Simulation summary

aqueous cleavage of the Hf-O bond of Hf(OH)3-OAl(OH)2(H2O) (a cluster model of doped or mixed HfO2) by acid hydrolysis with H3O⁺, 1 M etchant, +3 explicit H2O, hydrolytic cleavage; ωB97M-V/C-PCM//B3LYP-D4 (remark: this method missed its lab check; the metal has fewer neighbors than in many solids, so may react far more easily than its film; the metal may hold too few waters; ωB97M-V's barriers on metals are below measured ones; forms with a further bridge, which can be much lower, were left out); effective activation Gibbs energy at 25 °C (maximum rise above the lowest preceding minimum, reactants included) 53.2 kJ mol⁻¹; log10 of the Eyring rate constant per bond (s⁻¹) at 25 °C and 1 M etchant 3.5
HF-aided reaction of liquid water with SiH$_{2}$(SiH$_{3}$)-Br (a cluster model of silicon after a halogen etch) that breaks the Si-Br bond, associative attack at 1 molar etchant, with 3 more water molecules included explicitly; r2SCAN-D4/SMD//B3LYP-D4 (remark: this method missed its lab check; rough, as its top isn't a saddle); Gibbs free energy of activation ΔG‡ at 25 °C for the greatest climb from the reactants or any previously reached minimum (whether or not on the path) 43.0 kJ mol⁻¹; log10 of the Eyring rate constant per bond (s⁻¹) at 25 °C and 1 M etchant 5.3
aqueous cleavage of the Si-N bond of SiH(NH2)2-NHSiH3 (a cluster model of hydrogen-rich nitride or polysilazane) by F⁻, associative attack at 1 molar etchant, with 3 more water molecules included explicitly; LC-ωPBE-D3(BJ)/SMD//B3LYP-D4 (remark: this method missed its lab check; ωB97M-V's Si-N barriers are far below those from measured etch rates); effective activation Gibbs energy at 25 °C (maximum rise above the lowest preceding minimum, reactants included) 78.0 kJ mol⁻¹; log10 of the Eyring rate constant per bond (s⁻¹) at 25 °C and 1 M etchant -0.9
aqueous oxidation of the Si-Si bond of Si(OSiH3)(SiH3)2-SiH3 (a cluster model of silicon under its native oxide) by HO2⁻, 3 additional explicit water molecules, 1 M etchant, stepwise oxidation, alternative to the lowest pathway found; ωB97M-V/C-PCM//B3LYP-D4 (remark: this method missed its lab check); effective activation Gibbs energy at 25 °C (maximum rise above the lowest preceding minimum, reactants included) 27.8 kJ mol⁻¹
aqueous cleavage of the Si-Si bond of SiH2(OH)-SiH2PH2 (a cluster model of phosphorus-doped silicon) by HF2⁻, associative attack at 1 molar etchant, with 3 more water molecules included explicitly; LC-ωPBE-D3(BJ)/SMD//B3LYP-D4 (remark: this method missed its lab check); effective activation Gibbs energy at 25 °C (maximum rise above the lowest preceding minimum, reactants included) 88.0 kJ mol⁻¹; log10 of the Eyring rate constant per bond (s⁻¹) at 25 °C and 1 M etchant -2.6
aqueous scission of the silicon–oxygen bond in Si(OH)$_{3}$-OSi(OH)F$_{2}$ (a molecular model for SiO$_{2}$) by HF in the presence of H$_{3}$O⁺, reactants plus 3 explicit H2O, preformed etchant complex conc. 1 M, associative mechanism, alt. to lowest path found; ωB97M-V/C-PCM//B3LYP-D4 (remark: this method missed its lab check); effective activation Gibbs energy at 25 °C (maximum rise above the lowest preceding minimum, reactants included) 69.5 kJ mol⁻¹
the aqueous oxidation of the Si-Sn bond of SiF3-SnH3 (a cluster model of SiGeSn) by HO2⁻, 3 further explicit waters, etchant at 1 mol/L, multistep oxidation; ωB97M-V/SMD//B3LYP-D4 (remark: this method missed its lab check; B3LYP-D4 and ωB97M-V disagree, so the saddle may be misplaced); Gibbs free energy of activation ΔG‡ at 25 °C for the greatest climb from the reactants or any previously reached minimum (whether or not on the path) 44.4 kJ mol⁻¹; log10 of the Eyring rate constant per bond (s⁻¹) at 25 °C and 1 M etchant 5.0
acid hydrolysis of the Ga–P bond in the GaP cluster model Ga(OH)$_{2}$(H$_{2}$O)-PH$_{2}$ by aqueous H$_{3}$O⁺, 1 M etchant, +2 explicit H2O, hydrolytic cleavage; DLPNO-CCSD(T)/CBS//B3LYP-D4 plus ωB97M-V/SMD solvation (remark: this method missed its lab check; the metal has fewer neighbors than in many solids, so may react far more easily than its film; the metal may hold too few waters; ωB97M-V's barriers on metals are below measured ones); effective activation Gibbs energy at 25 °C (maximum rise above the lowest preceding minimum, reactants included) 70.8 kJ mol⁻¹; log10 of the Eyring rate constant per bond (s⁻¹) at 25 °C and 1 M etchant 0.4
the aqueous cleavage of the Si-Si bond of SiH2(OH)-SiF3 (a cluster model of silicon) by HF2⁻, 3 further explicit waters, etchant at 1 mol/L, associative path; PBE0-D3(BJ)/SMD//B3LYP-D4 (remark: this method missed its lab check); effective activation Gibbs energy at 25 °C (maximum rise above the lowest preceding minimum, reactants included) 33.5 kJ mol⁻¹; log10 of the Eyring rate constant per bond (s⁻¹) at 25 °C and 1 M etchant 6.9
the aqueous cleavage of the Si-Ge bond of SiH(GeH3)(OH)-GeH3 (a cluster model of SiGe) by OH⁻, 3 further explicit waters, etchant at 1 mol/L, associative path; LC-ωPBE-D3(BJ)/SMD//B3LYP-D4 (remark: this method missed its lab check; ωB97M-V's barriers for Ge and SiGe are far above those from measured etch rates); effective activation Gibbs energy at 25 °C (maximum rise above the lowest preceding minimum, reactants included) 55.3 kJ mol⁻¹; log10 of the Eyring rate constant per bond (s⁻¹) at 25 °C and 1 M etchant 3.1
the aqueous oxidation of the Si-H bond of SiH(SiH3)2-H (a cluster model of silicon) by H2O2, 3 further explicit waters, etchant at 1 mol/L, multistep oxidation; LC-ωPBE-D3(BJ)/SMD//B3LYP-D4 (remark: this method missed its lab check); effective activation Gibbs energy at 25 °C (maximum rise above the lowest preceding minimum, reactants included) 165.8 kJ mol⁻¹; log10 of the Eyring rate constant per bond (s⁻¹) at 25 °C and 1 M etchant -16.3
aqueous-phase Si–N bond cleavage by H2O, aided by ethylenediamine, in the SiN_x model cluster SiF$_{3}$-N(SiH$_{3}$)$_{2}$, explicit solvation by 3 further H2O, 1 mol dm⁻³ etchant, associative mechanism as an alternative to the lowest route found; r2SCAN-D4/SMD//B3LYP-D4 (remark: this method missed its lab check; ωB97M-V's Si-N barriers are far below those from measured etch rates); effective activation Gibbs energy at 25 °C (maximum rise above the lowest preceding minimum, reactants included) 39.7 kJ mol⁻¹